Calculated properties

1. orthorhombic Ag2GeHgSe2Te2 [Fmm2]: PET-MAD-S 1.6 (machine-learned potential) volume 29.5 Å³ per atom
2. Fe3PtNi2 [Cmmm]: EAM (force field) volume 11.5 Å³ per atom
3. cubic ordered Sn0.625Si0.375 [P-43m]: PBEsol volume 28.8 Å³ per atom
4. hexagonal AcRbSe2 [P63/mmc]: r2SCAN lowest optical phonon at the zone centre (negative if imaginary) 25.80 cm⁻¹, mean electronic relative permittivity 4.411, long-wavelength refractive index (mean over directions) 2.100, birefringence (extraordinary less ordinary index) -0.211